{"formula": "Ta4WTe10", "sg": "Cm", "case": "neutral tellurium vacancy defect (VTe) (site 10 of 10), 45-atom cell, from the pure elements", "xc": "mBEEF", "remark": "doubtful: it includes the strain energy of another functional's geometry", "defect formation enthalpy ΔHf [eV]": 2.01}
{"formula": "WPt6Au", "sg": "P4/mmm", "case": "neutral antisite platinum on the tungsten sublattice (PtW), 32-atom cell, from the pure elements", "xc": "hybrid DFT (HSE06)", "remark": "doubtful: it includes the strain energy of another functional's geometry", "defect formation enthalpy ΔHf [eV]": 1.54}
{"formula": "Hf5S5Se3Te2", "sg": "Cm", "case": "neutral sulfur vacancy defect (VS) (site 3 of 5), 30-atom cell, from the pure elements", "xc": "rVV10", "defect formation enthalpy ΔHf [eV]": 4.23}
{"formula": "Y2NiAl8", "sg": "P4/mmm", "case": "neutral Al interstitial, 33-atom cell, from the pure elements", "xc": "BEEF-vdW", "remark": "doubtful: it includes the strain energy of another functional's geometry", "defect formation enthalpy ΔHf [eV]": 1.21}
{"formula": "La2Mn3ZnGe4", "sg": "P-4m2", "case": "neutral antisite germanium on the manganese sublattice (GeMn) (site 3 of 3), 30-atom cell, from the pure elements", "xc": "DFT-PBEsol", "defect formation enthalpy ΔHf [eV]": 0.42}
{"formula": "VNbO4", "sg": "Pmma", "case": "neutral O vacancy (next to 2 Nb and 1 V), 24-atom cell, from the pure elements", "xc": "DFT-PBEsol", "defect formation enthalpy ΔHf [eV]": 5.21}
{"formula": "MgNiAu6", "sg": "P4/mmm", "case": "neutral Mg-on-Au antisite (site 1 of 2), 32-atom cell, from the pure elements", "xc": "DFT-PBEsol", "defect formation enthalpy ΔHf [eV]": -0.98}
{"formula": "Ti3Ni4Si4", "sg": "C2/m", "case": "neutral antisite titanium on the nickel sublattice (TiNi), 33-atom cell, from the pure elements", "xc": "DFT (r2SCAN)", "defect formation enthalpy ΔHf [eV]": 2.10}
{"formula": "K2TeBr4I2", "sg": "C2/m", "case": "neutral potassium vacancy defect (VK), 36-atom cell, from the pure elements", "xc": "r2SCAN+rVV10", "defect formation enthalpy ΔHf [eV]": 4.61}
{"formula": "BaNi3Zn2", "sg": "P6/mmm", "case": "neutral antisite nickel on the zinc sublattice (NiZn), 36-atom cell, from the pure elements", "xc": "hybrid DFT (HSE06)", "remark": "doubtful: it includes the strain energy of another functional's geometry", "defect formation enthalpy ΔHf [eV]": 0.89}
{"formula": "La5YIn6", "sg": "C2/m", "case": "neutral lanthanum vacancy defect (VLa) (site 1 of 3), 24-atom cell, from the pure elements", "xc": "DFT (LDA)", "remark": "doubtful: it includes the strain energy of another functional's geometry", "defect formation enthalpy ΔHf [eV]": 2.42}
{"formula": "Ag5In2Sn", "sg": "Pmmm", "case": "neutral Ag-on-Sn antisite, 32-atom cell, from the pure elements", "xc": "DFT-PBEsol", "defect formation enthalpy ΔHf [eV]": -0.20}
{"formula": "In8N3As5", "sg": "Pmm2", "case": "neutral In vacancy (site 5 of 5), 32-atom cell, from the pure elements", "xc": "vdW-DF-cx", "remark": "doubtful: it includes the strain energy of another functional's geometry", "defect formation enthalpy ΔHf [eV]": 2.27}
{"formula": "SnGe2Si5", "sg": "I-42m", "case": "neutral Ge vacancy, 32-atom cell, from the pure elements", "xc": "DFT (LDA)", "remark": "doubtful: it includes the strain energy of another functional's geometry", "defect formation enthalpy ΔHf [eV]": 3.45}
{"formula": "Ti6ZnGa", "sg": "P4/mmm", "case": "neutral titanium vacancy defect (VTi) (next to 2 Ga, 8 Ti and 2 Zn), 32-atom cell, from the pure elements", "xc": "SevenNet-l3i5 (machine-learned potential)", "defect formation enthalpy ΔHf [eV]": 1.40}
{"formula": "IrGeP", "sg": "Pmn2_1", "case": "neutral germanium vacancy defect (VGe), 24-atom cell, from the pure elements", "xc": "DFT (r2SCAN)", "defect formation enthalpy ΔHf [eV]": 2.69}